First-principles data

| Compound | Symmetry | System | Functional | Remark | Result |
|---|---|---|---|---|---|
| Hf4Pd15Au | P4/mmm | 197Au Mössbauer spectrum | r2SCAN | - | nuclear quadrupole splitting of Au 0.34 mm/s; electric field gradient Vzz at Au 3.18 ×10²¹ V/m²; η of the EFG at Au 0.00 |
| Cs6Br3Cl2 | C2/m, #12 | - | r2SCAN+rVV10 shifted to the HSE06 gap | - | refractive index n (λ → ∞) 1.91; electronic contribution to the dielectric constant 3.67; refractive index at a wavelength of 589 nm 1.24; Δn(λ → ∞) 0.033; birefringence (λ = 589 nm) 0.134; energy at which direct absorption first reaches 1 per micrometre 0.86 eV |
| Co5Ni4Pt4 | I4/m | - | r2SCAN + spin-orbit coupling | - | Ni orbital moment for magnetization along the c axis 0.039 Bohr magnetons; Pt orbital moment for magnetization along the c axis 0.098 Bohr magnetons; orbital moment of Ni for a-axis magnetisation 0.045 Bohr magnetons; orbital moment of Pt for a-axis magnetisation 0.093 Bohr magnetons |
| PmSm4N5 | I4, #79 | - | r2SCAN | - | hull distance 0.0 meV per atom |
| FeCo3P4 | Pm, #6 | - | r2SCAN | - | stiffness coefficient c46 -1.0 GPa |
| P42/mnm V8N (100)/Pnma PtSi (100) interface | - | - | r2SCAN+rVV10 | the work of separation and contact potential missed their lab checks | work function of V8N minus that of PtSi -1.43 eV |
| Ca3Pb | Pm-3m, #221 | p-type conduction | HSE06 + spin-orbit coupling | - | peak thermoelectric power factor per relaxation time at room temperature 2.1 ×10¹⁰ W/(m K² s); peak thermoelectric power factor per relaxation time at 600 K 8.9 ×10¹⁰ W/(m K² s); peak thermoelectric power factor per relaxation time at 900 K 8.8 ×10¹⁰ W/(m K² s) |
| Pt3Cu2Au | P-3m1, #164 | - | r2SCAN | - | unsigned quadrupole coupling constant (QCC) of Au 33.3 MHz; position of the highest-frequency peak in the gold NQR spectrum 16.7 MHz |
| AgRhGeS4 | Imma | - | HSE06 + spin-orbit coupling | - | undoped Seebeck coefficient at 900 K -429 μV K⁻¹ |
| CoPd3Cu2 | P4/mmm, #123 | - | r2SCAN | - | hull distance 29 meV per atom; electronic density of states at the Fermi level N(EF) 0.63 per eV per atom; band value of the electronic specific heat coefficient 8.88 mJ/(mol K²) |
| IrV3O9 | C2/c, #15 | vanadium-site molybdenum, 4e (0, 0.47, 0.25), under optimal growth conditions for forming this defect | r2SCAN with HSE06 band edges | - | defect formation energy at mid-gap 0.89 eV |
| PbTiO3 | C2/c, #15 | titanium-site niobium, 4e (0, 0.7, 0.25) | r2SCAN with HSE06 band edges | - | E(+1/0) - E_VBM 3.28 eV; E_CBM - E(+1/0) 0.57 eV |
| ZnMnO(PO4) | C2/c | - | r2SCAN+U shifted to the HSE06 gap | - | energy at which direct absorption first reaches 10 per micrometre 4.26 eV |
| PtGeS3 | C2/m, #12 | - | r2SCAN + spin-orbit coupling | - | intrinsic carrier density at 600 K 1.6e+14 cm^-3 |
| PrInO3 perovskite | - | missing praseodymium atom | r2SCAN with HSE06 band edges | 4f levels left out | E(+1/-2) - E_VBM 1.19 eV; E_CBM - E(+1/-2) 3.02 eV; E(-2/-3) - E_VBM 1.61 eV; E_CBM - E(-2/-3) 2.59 eV |
| Co5Ni4Ir | P1, #1 | 193Ir Mössbauer effect | r2SCAN | - | nuclear quadrupole splitting of Ir -0.77 mm/s; electric field gradient Vzz at Ir -4.84 ×10²¹ V/m²; η of the EFG at Ir 0.48 |
| PtAu2F6 | P21/c, #14 | - | r2SCAN+rVV10 | - | electric field gradient Vzz at Au 7.68 ×10²¹ V/m²; η of the EFG at Au 0.61; unsigned quadrupole coupling constant (QCC) of Au 102 MHz; position of the highest-frequency peak in the gold NQR spectrum 53.8 MHz |
| K(HF)(H2PO4) | P21/c | holes | HSE06 + spin-orbit coupling | The holes are so heavy that they may hop rather than move in bands, which the calculation assumes | peak thermoelectric power factor per relaxation time at room temperature 7.4 ×10¹⁰ W/(m K² s) |
| Ca2RhIrSi2 | Ibam, #72 | - | r2SCAN | - | electric field gradient Vzz at Rh -1.15 ×10²¹ V/m²; η of the EFG at Rh 0.57 |
| NiSnOS | P-1, #2 | - | r2SCAN | - | electron band mass 1.10 m₀ |
| CuCoPtS4 | Imma, #74 | - | HSE06 + spin-orbit coupling | - | intrinsic a-axis thermopower at 600 K -436 μV K⁻¹; intrinsic a-axis thermopower at 900 K -331 μV K⁻¹; intrinsic Sbb(600 K) -685 μV K⁻¹; intrinsic Sbb(900 K) -428 μV K⁻¹; Sc (undoped, 600 K) -640 μV K⁻¹; Sc (undoped, 900 K) -415 μV K⁻¹ |
| Mg3Ir2Si | Fd-3m | - | r2SCAN | - | electric field gradient Vzz at Ir -17.3 ×10²¹ V/m²; η of the EFG at Ir 0.00 |
| melt-quenched amorphous As13Se87 | - | - | r2SCAN | a learned potential made the glass | total dielectric constant (electronic + ionic) 10.485 |
| Sc2HfFe | Cmcm, #63 | - | r2SCAN + spin-orbit coupling | - | orbital moment of Sc for a-axis magnetisation 0.008 Bohr magnetons; orbital moment of Hf for a-axis magnetisation -0.013 Bohr magnetons; orbital moment of Fe for a-axis magnetisation 0.044 Bohr magnetons; orbital moment μL of Sc for b-axis magnetisation 0.006 Bohr magnetons; orbital moment μL of Hf for b-axis magnetisation -0.026 Bohr magnetons; orbital moment μL of Fe for b-axis magnetisation 0.038 Bohr magnetons |
| Ca6Si2N | Fm-3m, #225 | - | r2SCAN | - | magnetization M 0.00 μB/atom |
| R-3 MgPSe3 (0001) with a P63/mmc CuS (0001) overlayer | - | - | r2SCAN+rVV10 with HSE06 band edges | this method failed a lab check: a barrier's change between two metals on one substrate | n-type Schottky barrier height 0.80 eV; p-type Schottky barrier height 2.20 eV |
| MnTi5S10 | P-3m1, #164 | - | r2SCAN + spin-orbit coupling | - | Mn orbital moment for magnetization along the c axis 0.012 Bohr magnetons; orbital moment of Mn for a-axis magnetisation 0.013 Bohr magnetons |
| ordered In0.25Ga1.75O3 | P-1, #2 | oxygen-site chlorine, most favourable growth environment for this defect, position 2i, (x, y, z) = (0.06, 0.27, 0.04) | r2SCAN with HSE06 band edges | further charges may be stable | defect formation energy at mid-gap 0.27 eV |
| cation-ordered orthorhombic ZnTiN2 | - | - | r2SCAN | - | square root of the a-axis mean-square displacement of Zn at 298 K 0.080 Å; RMS atomic displacement (Zn, b axis, 298 K) 0.078 Å; rms vibrational amplitude of zinc in the c direction at 298 K 0.082 Å; square root of the a-axis mean-square displacement of Ti at 298 K 0.061 Å; RMS atomic displacement (Ti, b axis, 298 K) 0.063 Å; rms vibrational amplitude of titanium in the c direction at 298 K 0.070 Å |
| RhAuGa4 | Imma, #74 | - | r2SCAN | - | electric field gradient Vzz at Au -11.6 ×10²¹ V/m²; η of the EFG at Au 0.06; unsigned quadrupole coupling constant (QCC) of Au 153 MHz; position of the highest-frequency peak in the gold NQR spectrum 76.4 MHz |
| Ca2LaIrO6 | P21/c, #14 | 193Ir Mössbauer effect | r2SCAN | - | iridium isomer shift referenced to metallic iridium -0.12 mm/s; nuclear quadrupole splitting of Ir 4.01 mm/s; electric field gradient Vzz at Ir 25.9 ×10²¹ V/m²; η of the EFG at Ir 0.16 |
| PtGeBi | P213, #198 | - | r2SCAN | - | electric field gradient Vzz at Pt 4.66 ×10²¹ V/m²; η of the EFG at Pt 0.00 |